Computed values

rhombohedral GaAlBiScO6 [R3, no. 146] | rSCAN (remark: doubtful: it includes the strain energy of another functional's geometry) | ScBiAl2O6–ScBiGa2O6 mixing energy (R3 endmembers as reference) 8.708 meV/atom